Relaxed structures from a DFT study of these cases:
- an N vacancy with added H near the interface of h-BN on monolayer MoS2
- an N vacancy near the interface of h-BN on monolayer MoS2

They can include metastable forms and reference structures, such as a clean host or a free molecule. Learned potentials proposed many of the starting structures, and made any amorphous part.

A periodic cell (B126HMo26N125S52), relaxed in HSE06+D3(BJ):
330
Lattice="11.4384 0 0 0 19.8119 0 0 0 16.3476" pbc="T T T"
S 1.3 0.113 1.531
S 9.661 0.878 1.537
S 6.582 1.642 1.54
S 3.507 2.403 1.534
S 0.417 3.166 1.535
S 8.778 3.927 1.544
S 5.703 4.687 1.546
S 2.623 5.448 1.546
S 10.976 6.212 1.548
S 6.141 13.058 1.547
S 3.059 13.819 1.544
S 11.42 14.586 1.548
S 8.342 15.341 1.54
S 5.263 16.11 1.536
S 2.177 16.874 1.536
S 10.543 17.636 1.536
S 7.46 18.404 1.534
S 4.379 19.166 1.535
S 7.898 6.973 1.551
S 4.823 7.733 1.551
S 1.743 8.497 1.552
S 10.098 9.259 1.553
S 7.02 10.018 1.552
S 3.943 10.778 1.552
S 0.862 11.542 1.553
S 9.221 12.3 1.551
Mo 7.901 0.368 3.07
Mo 4.82 1.13 3.07
Mo 1.742 1.896 3.059
Mo 10.1 2.653 3.072
Mo 7.021 3.415 3.077
Mo 3.942 4.176 3.076
Mo 0.86 4.938 3.076
Mo 9.218 5.701 3.081
Mo 6.141 6.462 3.083
Mo 3.062 7.224 3.083
Mo 11.419 7.987 3.085
Mo 8.339 8.749 3.086
Mo 5.262 9.51 3.086
Mo 2.183 10.273 3.086
Mo 10.54 11.035 3.087
Mo 7.46 11.795 3.084
Mo 4.381 12.557 3.082
Mo 1.302 13.32 3.082
Mo 9.66 14.081 3.081
Mo 6.58 14.841 3.075
Mo 3.502 15.603 3.065
Mo 0.421 16.369 3.075
Mo 8.777 17.129 3.063
Mo 5.699 17.893 3.068
Mo 2.62 18.655 3.068
Mo 10.979 19.418 3.068
S 1.303 0.127 4.586
S 9.662 0.875 4.604
S 6.58 1.635 4.606
S 3.498 2.395 4.603
S 0.423 3.155 4.604
S 8.78 3.919 4.611
S 5.7 4.68 4.613
S 2.622 5.44 4.611
S 10.979 6.205 4.614
S 7.898 6.969 4.617
S 4.822 7.73 4.618
S 1.743 8.494 4.618
S 10.099 9.258 4.619
S 7.02 10.019 4.62
S 3.944 10.783 4.618
S 0.863 11.546 4.618
S 9.22 12.306 4.618
S 6.14 13.068 4.614
S 3.063 13.834 4.611
S 11.42 14.593 4.615
S 8.339 15.355 4.608
S 5.258 16.115 4.603
S 2.191 16.87 4.597
S 10.528 17.639 4.597
S 7.46 18.4 4.601
S 4.379 19.164 4.602
H 0.859 18.008 6.461
B 1.004 18.809 7.332
N 2.338 19.175 7.74
N 11.332 19.638 7.725
N 8.89 0.246 7.939
B 2.612 0.765 7.865
B 0.159 1.232 7.854
N 3.975 1.219 7.939
N 1.52 1.706 7.859
B 9.147 1.671 7.917
B 6.691 2.144 7.925
N 10.502 2.163 7.92
B 4.242 2.633 7.927
N 8.053 2.616 7.913
B 1.788 3.115 7.916
N 5.605 3.096 7.914
N 3.151 3.579 7.929
B 10.772 3.577 7.94
B 8.321 4.036 7.914
B 5.87 4.514 7.906
N 9.68 4.516 7.942
B 3.418 4.992 7.946
N 7.231 4.984 7.902
N 4.779 5.461 7.923
B 7.497 6.401 7.911
B 5.045 6.876 7.922
N 8.857 6.874 7.942
N 6.405 7.347 7.902
N 3.953 7.821 7.948
B 9.124 8.289 7.942
B 6.671 8.763 7.896
B 4.221 9.236 7.925
N 8.032 9.232 7.904
N 5.58 9.711 7.891
N 3.13 10.18 7.935
B 10.753 10.17 7.948
N 0.677 10.638 7.949
B 8.297 10.647 7.901
B 5.847 11.129 7.892
N 9.659 11.111 7.916
B 3.397 11.597 7.916
N 7.209 11.599 7.89
B 0.948 12.048 7.925
N 4.757 12.078 7.905
N 2.304 12.537 7.918
B 9.924 12.523 7.919
B 7.477 13.016 7.923
N 11.289 12.978 7.923
B 5.022 13.498 7.941
N 8.843 13.478 7.933
B 2.569 13.956 7.947
B 3.379 18.205 7.907
B 10.002 19.124 7.885
B 5.054 0.26 7.957
N 6.424 0.724 7.961
N 0.694 4.052 7.951
B 0.963 5.465 7.984
N 2.325 5.934 7.984
B 9.948 5.932 7.963
N 11.309 6.404 8.001
B 2.593 7.347 7.983
B 0.14 7.817 7.999
N 1.501 8.288 8.001
N 10.485 8.758 7.975
B 1.771 9.7 7.964
N 6.388 13.966 7.955
B 0.118 14.376 7.967
N 3.921 14.442 7.969
N 1.462 14.886 7.981
B 9.12 14.892 7.98
N 10.497 15.342 8.004
B 6.654 15.383 8
N 8.04 15.842 8.016
B 4.146 15.865 8.005
N 5.543 16.319 8.019
N 2.998 16.804 8.014
B 8.384 17.242 8.024
B 5.87 17.721 8.017
N 9.806 17.688 8.012
N 7.262 18.176 8.02
N 4.766 18.656 7.98
B 7.523 19.594 7.98
B 1.586 16.313 8.059
B 10.924 16.709 8.068
N 2.591 0.741 11.246
N 0.14 1.213 11.245
B 1.502 1.685 11.246
B 2.318 19.138 11.25
B 11.307 19.609 11.25
N 5.042 0.27 11.258
B 8.855 0.27 11.259
B 6.404 0.742 11.26
B 3.953 1.213 11.252
N 9.127 1.685 11.256
N 6.676 2.157 11.26
B 10.489 2.156 11.252
N 4.225 2.628 11.256
B 8.038 2.628 11.259
N 1.774 3.1 11.252
B 5.587 3.1 11.259
B 3.136 3.572 11.255
N 10.761 3.572 11.255
B 0.685 4.043 11.255
N 8.31 4.043 11.26
N 5.859 4.515 11.261
B 9.672 4.515 11.259
N 3.408 4.987 11.259
B 7.221 4.987 11.261
N 0.957 5.459 11.258
B 4.77 5.459 11.26
B 2.319 5.93 11.259
N 9.944 5.93 11.26
N 7.493 6.402 11.261
B 11.306 6.402 11.26
N 5.042 6.874 11.261
B 8.855 6.874 11.261
N 2.591 7.346 11.261
B 6.404 7.345 11.262
N 0.14 7.817 11.261
B 3.953 7.817 11.262
B 1.502 8.289 11.262
N 9.127 8.289 11.262
N 6.676 8.761 11.263
B 10.489 8.761 11.263
N 4.225 9.233 11.264
B 8.038 9.232 11.264
N 1.774 9.704 11.265
B 5.587 9.704 11.265
B 3.135 10.176 11.266
N 10.761 10.176 11.266
B 0.684 10.647 11.269
N 8.31 10.648 11.267
N 5.859 11.119 11.267
B 9.672 11.119 11.27
N 3.408 11.591 11.27
B 7.221 11.591 11.269
N 0.957 12.063 11.274
B 4.77 12.063 11.271
B 2.319 12.534 11.276
N 9.944 12.534 11.275
N 7.493 13.006 11.272
B 11.306 13.006 11.279
N 5.042 13.478 11.273
B 8.855 13.478 11.277
N 2.591 13.949 11.28
B 6.404 13.95 11.274
N 0.14 14.421 11.283
B 3.952 14.422 11.276
B 1.502 14.893 11.282
N 9.127 14.893 11.28
N 6.676 15.365 11.273
B 10.489 15.365 11.282
N 4.225 15.837 11.272
B 8.038 15.837 11.275
N 1.774 16.308 11.277
B 5.587 16.309 11.27
B 3.135 16.78 11.269
N 10.761 16.779 11.277
B 0.685 17.252 11.266
N 8.311 17.252 11.271
N 5.859 17.723 11.265
B 9.672 17.724 11.268
N 3.408 18.195 11.259
B 7.221 18.195 11.266
N 0.957 18.666 11.252
B 4.769 18.667 11.26
N 9.945 19.138 11.259
N 7.494 19.61 11.262
B 0.957 5.462 14.535
N 2.318 5.934 14.534
N 11.306 6.404 14.519
B 2.59 7.348 14.536
B 0.14 7.819 14.522
N 1.501 8.291 14.519
N 10.489 8.762 14.547
B 6.676 15.368 14.541
N 8.037 15.839 14.538
N 5.587 16.31 14.519
B 8.309 17.254 14.534
B 5.859 17.725 14.516
N 7.22 18.197 14.512
N 4.77 18.668 14.537
B 7.492 19.611 14.549
B 5.042 0.271 14.566
N 8.853 0.272 14.578
B 2.591 0.743 14.611
N 6.403 0.743 14.566
B 0.14 1.216 14.621
N 3.953 1.214 14.599
N 1.502 1.688 14.623
B 9.127 1.687 14.603
B 6.676 2.158 14.603
N 10.489 2.159 14.614
B 4.224 2.631 14.607
N 8.037 2.63 14.612
B 1.774 3.103 14.596
N 5.586 3.102 14.617
N 3.135 3.575 14.596
B 10.762 3.575 14.589
N 0.685 4.047 14.569
B 8.311 4.046 14.611
B 5.859 4.518 14.619
N 9.673 4.518 14.584
B 3.407 4.99 14.576
N 7.221 4.989 14.621
N 4.769 5.462 14.599
B 9.945 5.933 14.558
B 7.494 6.404 14.609
B 5.041 6.877 14.598
N 8.856 6.876 14.578
N 6.403 7.348 14.618
N 3.951 7.82 14.571
B 9.128 8.29 14.58
B 6.676 8.763 14.625
B 4.224 9.234 14.597
N 8.038 9.234 14.618
B 1.773 9.705 14.559
N 5.586 9.706 14.632
N 3.134 10.177 14.589
B 10.761 10.177 14.578
N 0.684 10.649 14.577
B 8.31 10.649 14.625
B 5.859 11.121 14.635
N 9.672 11.121 14.613
B 3.407 11.593 14.616
N 7.221 11.594 14.638
B 0.956 12.064 14.614
N 4.769 12.065 14.628
N 2.318 12.536 14.623
B 9.944 12.537 14.621
B 7.493 13.009 14.611
N 11.305 13.008 14.629
B 5.043 13.481 14.601
N 8.854 13.481 14.609
B 2.592 13.952 14.62
N 6.404 13.953 14.581
B 0.139 14.424 14.628
N 3.954 14.424 14.592
N 1.502 14.895 14.627
B 9.126 14.897 14.585
N 10.488 15.368 14.606
B 4.226 15.839 14.56
B 1.775 16.311 14.61
N 3.137 16.782 14.576
B 10.76 16.783 14.597
N 0.684 17.254 14.614
N 9.67 17.726 14.566
B 3.409 18.197 14.571
B 0.957 18.669 14.616
N 2.319 19.14 14.606
B 9.943 19.14 14.587
N 11.305 19.612 14.62

A periodic cell (B126Mo26N126S52), relaxed in r2SCAN+rVV10:
330
Lattice="11.4384 0 0 0 19.8119 0 0 0 16.3476" pbc="T T T"
S 2.25 0.137 1.529
S 10.607 0.897 1.529
S 7.527 1.657 1.528
S 4.448 2.422 1.529
S 1.369 3.183 1.529
S 9.728 3.943 1.529
S 6.646 4.707 1.529
S 3.566 5.471 1.529
S 0.49 6.232 1.528
S 8.85 6.995 1.529
S 5.767 7.758 1.529
S 2.688 8.519 1.528
S 11.05 9.281 1.529
S 7.969 10.044 1.529
S 4.888 10.804 1.529
S 1.808 11.564 1.529
S 10.167 12.328 1.53
S 7.088 13.089 1.53
S 4.009 13.849 1.53
S 0.927 14.613 1.53
S 9.285 15.376 1.53
S 6.209 16.137 1.529
S 3.13 16.9 1.529
S 0.047 17.663 1.529
S 8.407 18.424 1.529
S 5.33 19.186 1.529
Mo 8.847 0.389 3.085
Mo 5.769 1.151 3.084
Mo 2.689 1.914 3.084
Mo 11.047 2.675 3.084
Mo 7.967 3.436 3.084
Mo 4.887 4.2 3.084
Mo 1.808 4.962 3.084
Mo 10.169 5.723 3.084
Mo 7.088 6.486 3.084
Mo 4.007 7.249 3.084
Mo 0.929 8.01 3.084
Mo 9.29 8.773 3.085
Mo 6.208 9.535 3.085
Mo 3.128 10.295 3.085
Mo 0.049 11.057 3.085
Mo 8.408 11.82 3.085
Mo 5.328 12.581 3.085
Mo 2.248 13.342 3.085
Mo 10.606 14.106 3.085
Mo 7.528 14.868 3.085
Mo 4.449 15.629 3.085
Mo 1.368 16.392 3.085
Mo 9.726 17.155 3.085
Mo 6.649 17.916 3.085
Mo 3.57 18.678 3.085
Mo 0.489 19.441 3.085
S 2.25 0.138 4.64
S 10.607 0.898 4.64
S 7.528 1.658 4.641
S 4.448 2.422 4.64
S 1.369 3.183 4.64
S 9.728 3.943 4.64
S 6.646 4.707 4.64
S 3.566 5.471 4.64
S 0.49 6.232 4.64
S 8.85 6.994 4.64
S 5.767 7.758 4.64
S 2.688 8.518 4.641
S 11.05 9.28 4.641
S 7.969 10.043 4.64
S 4.888 10.803 4.641
S 1.808 11.564 4.641
S 10.167 12.328 4.641
S 7.088 13.089 4.641
S 4.009 13.849 4.641
S 0.927 14.613 4.641
S 9.285 15.377 4.641
S 6.209 16.138 4.641
S 3.13 16.9 4.641
S 0.047 17.664 4.641
S 8.407 18.425 4.641
S 5.33 19.187 4.641
N 8.562 0.262 7.937
N 6.11 0.734 7.946
N 1.208 8.28 7.942
B 1.481 9.696 7.939
N 2.843 10.168 7.937
N 0.391 10.64 7.947
N 6.927 18.186 7.943
B 7.2 19.602 7.939
B 4.748 0.261 7.965
B 2.297 0.732 7.976
N 3.659 1.205 7.964
B 11.285 1.205 7.965
N 1.208 1.676 7.96
B 8.834 1.678 7.963
B 6.383 2.149 7.974
N 10.196 2.149 7.967
B 3.933 2.62 7.966
N 7.745 2.622 7.99
B 1.481 3.092 7.957
N 5.295 3.093 7.988
N 2.843 3.564 7.959
B 10.467 3.565 7.99
N 0.391 4.036 7.971
B 8.017 4.036 8.031
B 5.567 4.507 8.02
N 9.379 4.508 8.033
B 3.116 4.979 7.972
B 0.663 5.451 7.975
N 4.478 5.45 8.007
N 2.026 5.922 7.959
B 9.65 5.923 8.037
N 11.012 6.394 8.001
B 4.75 6.865 8.008
B 2.298 7.337 7.953
N 6.111 7.337 8.044
N 3.66 7.808 7.966
B 11.284 7.809 7.978
B 8.833 8.28 8.026
B 6.383 8.751 8.014
N 10.194 8.752 7.99
B 3.933 9.223 7.958
N 7.744 9.223 8.015
N 5.294 9.695 7.976
B 10.468 10.167 7.965
B 8.017 10.638 7.977
B 5.566 11.111 7.966
N 9.379 11.111 7.964
B 3.115 11.584 7.964
N 6.928 11.582 7.961
B 0.664 12.055 7.975
N 4.477 12.055 7.969
N 2.026 12.527 7.991
B 9.652 12.526 7.967
B 7.2 12.998 7.959
N 11.014 12.998 7.989
B 4.748 13.471 7.991
N 8.562 13.47 7.96
B 2.298 13.942 8.032
N 6.11 13.942 7.973
N 3.659 14.414 8.034
B 11.286 14.413 8.021
B 8.835 14.885 7.973
B 6.382 15.357 7.977
N 10.197 15.356 8.008
B 3.931 15.829 8.038
N 7.745 15.828 7.961
N 5.293 16.3 8.002
B 10.469 16.771 8.009
N 0.392 17.242 8.044
B 8.017 17.243 7.955
B 5.565 17.715 7.978
N 9.38 17.714 7.967
B 3.114 18.186 8.027
B 0.664 18.657 8.014
N 4.475 18.658 7.991
N 2.025 19.129 8.014
B 9.652 19.13 7.958
N 11.013 19.601 7.976
N 6.928 4.979 8.057
B 7.2 6.394 8.062
N 8.561 6.866 8.063
N 1.209 14.885 8.059
B 1.481 16.299 8.063
N 2.842 16.772 8.064
N 4.748 0.262 11.259
B 8.561 0.262 11.258
N 2.297 0.734 11.258
B 6.11 0.734 11.259
B 3.659 1.206 11.258
N 11.285 1.206 11.258
B 1.208 1.677 11.258
N 8.834 1.677 11.258
N 6.382 2.149 11.258
B 10.195 2.149 11.258
N 3.931 2.621 11.258
B 7.744 2.621 11.258
N 1.48 3.092 11.258
B 5.293 3.093 11.258
B 2.842 3.564 11.258
N 10.468 3.564 11.258
B 0.391 4.036 11.258
N 8.016 4.036 11.258
N 5.565 4.508 11.258
B 9.378 4.508 11.258
N 3.114 4.979 11.258
B 6.927 4.979 11.258
N 0.663 5.451 11.258
B 4.476 5.451 11.258
B 2.025 5.923 11.258
N 9.651 5.923 11.258
N 7.199 6.394 11.258
B 11.012 6.394 11.258
N 4.748 6.866 11.258
B 8.561 6.866 11.258
N 2.297 7.338 11.259
B 6.11 7.338 11.258
B 3.659 7.809 11.259
N 11.285 7.81 11.259
B 1.208 8.281 11.259
N 8.834 8.281 11.259
N 6.382 8.753 11.259
B 10.195 8.753 11.259
N 3.931 9.225 11.259
B 7.744 9.225 11.259
N 1.48 9.696 11.259
B 5.293 9.696 11.259
B 2.842 10.168 11.259
N 10.468 10.168 11.259
B 0.391 10.64 11.259
N 8.016 10.64 11.259
N 5.565 11.112 11.26
B 9.378 11.112 11.259
N 3.114 11.583 11.26
B 6.927 11.583 11.26
N 0.663 12.055 11.259
B 4.476 12.055 11.26
B 2.025 12.527 11.26
N 9.65 12.527 11.259
N 7.199 12.998 11.26
B 11.012 12.998 11.259
N 4.748 13.47 11.26
B 8.561 13.47 11.26
N 2.297 13.941 11.26
B 6.11 13.942 11.26
B 3.659 14.413 11.26
N 11.284 14.413 11.259
B 1.208 14.885 11.259
N 8.833 14.885 11.259
N 6.382 15.357 11.26
B 10.195 15.357 11.259
N 3.931 15.829 11.26
B 7.744 15.829 11.259
N 1.48 16.3 11.259
B 5.293 16.3 11.26
B 2.842 16.772 11.259
N 10.467 16.772 11.259
B 0.391 17.244 11.259
N 8.016 17.244 11.259
N 5.565 17.716 11.259
B 9.378 17.715 11.259
N 3.114 18.188 11.259
B 6.927 18.187 11.259
N 0.663 18.659 11.259
B 4.476 18.659 11.259
B 2.025 19.131 11.259
N 9.65 19.131 11.258
N 7.199 19.602 11.259
B 11.012 19.602 11.258
B 2.296 0.733 14.54
B 6.382 2.15 14.543
N 10.194 2.15 14.549
B 3.931 2.621 14.55
N 7.744 2.623 14.527
N 5.293 3.094 14.528
B 10.466 3.566 14.527
N 0.389 4.037 14.545
B 8.016 4.037 14.485
B 5.566 4.508 14.496
N 9.377 4.509 14.483
B 3.114 4.98 14.544
N 6.927 4.98 14.459
B 0.661 5.452 14.541
N 4.476 5.451 14.509
B 9.649 5.924 14.48
B 7.199 6.395 14.454
N 11.01 6.395 14.515
B 4.748 6.866 14.508
N 8.56 6.867 14.454
N 6.109 7.338 14.473
B 11.282 7.81 14.539
B 8.832 8.281 14.491
B 6.381 8.752 14.503
N 10.193 8.753 14.527
N 7.743 9.224 14.503
N 5.292 9.696 14.541
B 8.015 10.639 14.541
B 0.663 12.056 14.543
N 2.024 12.529 14.527
N 11.012 12.999 14.529
B 4.747 13.472 14.528
B 2.296 13.943 14.486
N 6.108 13.943 14.546
N 3.658 14.415 14.485
B 11.285 14.414 14.497
N 1.207 14.886 14.46
B 8.834 14.886 14.545
B 6.381 15.358 14.542
N 10.195 15.357 14.51
B 3.929 15.83 14.481
B 1.479 16.301 14.455
N 5.291 16.301 14.517
N 2.841 16.773 14.454
B 10.468 16.772 14.509
N 0.39 17.244 14.473
B 5.563 17.716 14.54
B 3.112 18.187 14.491
B 0.662 18.658 14.503
N 4.474 18.659 14.527
N 2.023 19.13 14.502
N 11.012 19.602 14.541
B 4.747 0.262 14.552
N 8.56 0.263 14.58
N 6.109 0.735 14.571
N 3.658 1.206 14.553
B 11.283 1.206 14.552
N 1.207 1.677 14.556
B 8.833 1.679 14.553
B 1.479 3.093 14.559
N 2.841 3.565 14.557
N 2.024 5.923 14.556
B 2.297 7.338 14.563
N 3.659 7.809 14.55
N 1.206 8.281 14.575
B 3.931 9.225 14.559
B 1.479 9.697 14.579
N 2.841 10.169 14.58
B 10.466 10.168 14.553
N 0.39 10.641 14.571
B 5.564 11.112 14.553
N 9.377 11.112 14.554
B 3.113 11.585 14.554
N 6.926 11.583 14.557
N 4.475 12.056 14.55
B 9.65 12.527 14.551
B 7.198 12.999 14.56
N 8.561 13.471 14.559
N 7.743 15.829 14.558
B 8.016 17.244 14.564
N 9.378 17.715 14.551
N 6.925 18.188 14.576
B 9.65 19.131 14.559
B 7.198 19.603 14.579

A periodic cell (B126HMo26N126S52, charge -1), relaxed in r2SCAN+rVV10:
331
Lattice="11.4384 0 0 0 19.8119 0 0 0 16.3476" pbc="T T T"
S 4.592 0.06 1.521
S 1.512 0.821 1.522
S 9.868 1.586 1.526
S 6.79 2.351 1.533
S 3.715 3.111 1.535
S 0.631 3.872 1.536
S 8.986 4.635 1.544
S 2.836 6.154 1.546
S 11.188 6.914 1.544
S 1.954 9.194 1.541
S 10.308 9.953 1.539
S 7.229 10.712 1.541
S 4.151 11.475 1.534
S 1.07 12.24 1.527
S 9.43 13.001 1.526
S 6.351 13.764 1.524
S 3.269 14.529 1.52
S 0.191 15.293 1.517
S 8.552 16.056 1.517
S 5.471 16.82 1.517
S 2.39 17.582 1.516
S 10.75 18.345 1.516
S 7.671 19.11 1.519
S 5.912 5.395 1.554
S 8.107 7.673 1.555
S 5.034 8.431 1.554
Mo 11.189 0.308 3.076
Mo 8.11 1.072 3.081
Mo 5.031 1.833 3.085
Mo 1.952 2.594 3.087
Mo 10.309 3.358 3.092
Mo 7.23 4.121 3.101
Mo 4.153 4.882 3.103
Mo 1.073 5.644 3.099
Mo 9.43 6.407 3.105
Mo 6.351 7.167 3.112
Mo 3.273 7.929 3.105
Mo 0.192 8.691 3.097
Mo 8.55 9.451 3.102
Mo 5.47 10.213 3.101
Mo 2.39 10.977 3.089
Mo 10.75 11.738 3.086
Mo 7.671 12.499 3.086
Mo 4.589 13.263 3.081
Mo 1.51 14.025 3.076
Mo 9.871 14.787 3.075
Mo 6.791 15.549 3.074
Mo 3.709 16.311 3.072
Mo 0.631 17.073 3.071
Mo 8.991 17.835 3.072
Mo 5.911 18.597 3.074
Mo 2.831 19.358 3.074
S 4.59 0.049 4.633
S 1.511 0.809 4.634
S 9.869 1.572 4.638
S 6.789 2.333 4.644
S 3.712 3.094 4.647
S 0.633 3.86 4.648
S 4.146 11.491 4.646
S 1.07 12.253 4.639
S 9.433 13.013 4.638
S 6.35 13.776 4.636
S 3.267 14.538 4.632
S 0.191 15.298 4.629
S 8.552 16.059 4.629
S 5.47 16.821 4.628
S 2.389 17.579 4.628
S 10.75 18.34 4.628
S 7.67 19.102 4.631
S 8.991 4.624 4.655
S 5.912 5.386 4.663
S 2.833 6.151 4.658
S 11.193 6.917 4.656
S 8.113 7.677 4.664
S 5.03 8.44 4.664
S 1.951 9.205 4.652
S 10.314 9.966 4.65
S 7.231 10.726 4.652
N 6.337 0.522 7.939
B 6.61 1.94 7.947
N 5.52 2.881 7.945
B 5.793 4.299 7.941
N 7.155 4.767 7.929
N 4.702 5.239 7.939
B 7.426 6.185 7.938
B 4.978 6.656 7.939
N 8.79 6.655 7.939
N 6.338 7.127 7.899
N 3.886 7.599 7.931
B 9.06 8.07 7.943
B 6.61 8.54 7.943
N 10.424 8.542 7.943
B 4.161 9.013 7.946
N 7.973 9.015 7.935
B 1.709 9.485 7.947
N 5.521 9.487 7.947
N 3.07 9.958 7.95
B 10.695 9.957 7.948
N 0.619 10.43 7.939
N 1.435 14.674 7.944
B 1.707 16.088 7.938
B 10.693 16.56 7.938
N 0.618 17.033 7.919
N 9.604 17.504 7.944
B 0.89 18.449 7.941
N 2.252 18.92 7.948
B 7.426 19.391 7.95
B 4.975 0.052 7.951
N 8.789 0.051 7.955
B 2.524 0.525 7.98
B 0.074 0.997 8.003
N 3.885 0.995 7.967
N 1.435 1.467 8.017
B 9.061 1.468 7.979
N 10.423 1.938 8.017
B 4.158 2.412 7.976
N 7.972 2.409 7.96
B 1.708 2.884 8.036
N 3.069 3.353 8.009
B 10.695 3.355 8.034
B 8.244 3.827 7.969
N 9.607 4.296 8.004
B 3.343 4.77 7.991
B 0.891 5.241 8.028
N 2.252 5.712 8.001
B 9.878 5.713 7.99
N 11.24 6.183 8.003
B 2.526 7.127 7.968
B 0.074 7.598 7.97
N 1.435 8.07 7.955
B 8.243 10.428 7.975
B 5.793 10.899 7.999
N 9.605 10.902 7.963
B 3.343 11.371 7.981
N 7.155 11.373 8.011
B 0.891 11.843 7.952
N 4.704 11.845 8.015
N 2.253 12.316 7.968
B 9.877 12.315 7.98
B 7.426 12.786 8.036
N 11.239 12.788 7.955
B 4.976 13.257 8.037
N 8.787 13.26 8.015
B 2.525 13.729 7.977
B 0.072 14.202 7.95
N 3.886 14.202 8.014
B 9.059 14.673 7.997
B 6.609 15.144 8.035
N 10.421 15.146 7.954
B 4.159 15.616 7.998
N 7.97 15.617 8.011
N 5.519 16.088 8.014
N 3.069 16.56 7.955
B 8.242 17.031 7.974
B 5.792 17.503 7.978
B 3.341 17.976 7.951
N 7.153 17.975 7.965
N 4.703 18.447 7.954
B 9.877 18.92 7.952
N 11.24 19.392 7.959
N 0.619 3.825 8.054
N 6.337 13.73 8.058
N 7.443 6.168 11.128
N 4.951 6.648 11.13
N 6.613 8.568 11.132
N 4.978 0.053 11.25
B 8.791 0.053 11.245
N 2.527 0.523 11.247
B 6.34 0.53 11.246
N 0.075 0.992 11.246
B 3.889 1.001 11.247
B 1.437 1.468 11.245
N 9.063 1.463 11.237
N 6.611 1.939 11.238
B 10.424 1.938 11.237
N 4.16 2.411 11.239
B 7.974 2.413 11.218
N 1.707 2.878 11.238
B 5.523 2.896 11.234
N 10.697 3.348 11.227
B 3.069 3.357 11.221
B 0.617 3.825 11.229
N 8.249 3.817 11.177
N 5.792 4.299 11.215
B 9.605 4.296 11.193
N 3.333 4.763 11.181
B 7.163 4.784 11.165
N 0.887 5.236 11.221
B 4.699 5.259 11.167
B 2.249 5.712 11.194
N 9.882 5.706 11.178
B 11.235 6.181 11.212
B 8.773 6.644 11.167
N 2.513 7.126 11.18
N 0.068 7.598 11.231
B 3.892 7.584 11.168
B 1.43 8.067 11.221
N 9.056 8.071 11.217
B 10.409 8.538 11.235
N 4.159 9.014 11.218
B 7.952 9.016 11.169
N 1.706 9.486 11.243
B 5.535 9.481 11.169
B 3.076 9.948 11.238
N 10.694 9.959 11.241
B 0.617 10.425 11.248
N 8.247 10.441 11.181
N 5.793 10.913 11.182
B 9.604 10.902 11.222
N 3.342 11.374 11.242
B 7.155 11.376 11.196
B 4.706 11.845 11.222
B 2.255 12.313 11.249
N 9.881 12.322 11.24
N 7.429 12.796 11.229
B 11.242 12.788 11.249
N 4.977 13.266 11.239
B 8.79 13.262 11.239
N 2.526 13.733 11.248
B 6.339 13.734 11.238
N 0.076 14.206 11.249
B 3.888 14.204 11.246
B 1.438 14.675 11.249
N 9.064 14.68 11.246
B 10.425 15.148 11.248
N 6.612 15.152 11.246
N 4.161 15.622 11.248
B 7.974 15.621 11.246
N 1.71 16.092 11.248
B 5.523 16.093 11.247
B 3.072 16.564 11.248
N 10.698 16.564 11.247
B 0.621 17.035 11.247
N 8.246 17.037 11.247
N 5.795 17.508 11.248
B 9.608 17.507 11.247
N 3.344 17.979 11.248
B 7.157 17.98 11.247
N 0.894 18.449 11.247
B 4.706 18.453 11.249
B 2.255 18.923 11.248
N 9.88 18.92 11.247
N 7.429 19.393 11.246
B 11.242 19.392 11.247
N 0.891 11.845 11.252
B 6.335 7.128 11.559
H 6.337 7.127 12.777
B 1.709 2.893 14.449
N 0.618 3.834 14.431
N 6.337 13.732 14.432
B 4.975 0.059 14.537
N 8.788 0.059 14.528
B 2.524 0.532 14.505
N 6.337 0.53 14.549
B 0.074 1.005 14.478
N 3.886 1.003 14.52
N 1.436 1.476 14.464
B 9.06 1.477 14.507
N 10.423 1.947 14.466
B 4.159 2.421 14.526
N 7.971 2.419 14.54
N 3.071 3.364 14.49
B 10.694 3.364 14.457
N 9.604 4.305 14.517
B 0.891 5.249 14.466
N 2.253 5.719 14.519
N 11.237 6.19 14.497
B 0.074 7.603 14.533
N 1.438 8.074 14.547
N 0.619 10.432 14.55
N 9.603 10.903 14.539
B 3.344 11.373 14.525
N 7.154 11.373 14.516
B 0.891 11.846 14.534
N 4.706 11.844 14.49
N 2.254 12.318 14.52
B 9.876 12.316 14.509
B 7.426 12.787 14.461
N 11.238 12.79 14.529
B 4.977 13.258 14.454
N 8.787 13.262 14.473
B 2.526 13.732 14.508
B 0.072 14.205 14.535
N 3.887 14.204 14.472
N 1.435 14.677 14.541
B 9.059 14.676 14.489
B 6.609 15.147 14.453
N 10.421 15.15 14.533
B 4.159 15.619 14.489
N 7.97 15.621 14.476
B 1.707 16.093 14.549
N 5.52 16.092 14.474
N 3.07 16.564 14.533
B 10.693 16.565 14.549
B 8.242 17.036 14.513
B 5.792 17.508 14.511
N 9.604 17.51 14.543
B 3.341 17.981 14.537
N 7.153 17.981 14.523
B 0.89 18.455 14.544
N 4.703 18.453 14.535
N 2.252 18.927 14.538
B 9.877 18.927 14.532
B 7.426 19.398 14.536
N 11.24 19.4 14.524
B 6.609 1.948 14.556
N 5.52 2.891 14.578
B 8.242 3.838 14.578
B 3.346 4.78 14.555
B 9.873 5.721 14.555
B 2.53 7.132 14.579
N 10.422 8.545 14.576
B 1.71 9.488 14.557
N 3.072 9.96 14.576
B 10.694 9.959 14.554
B 8.241 10.427 14.574
B 5.794 10.897 14.552
N 0.618 17.038 14.568
B 5.793 4.307 14.657
N 7.154 4.777 14.701
N 4.703 5.25 14.69
N 8.786 6.659 14.688
N 3.889 7.602 14.7
B 9.059 8.074 14.653
B 4.162 9.016 14.654
N 7.97 9.017 14.696
N 5.524 9.488 14.685
B 7.422 6.195 14.803
B 4.983 6.663 14.803
B 6.609 8.54 14.8
N 6.338 7.133 15.01
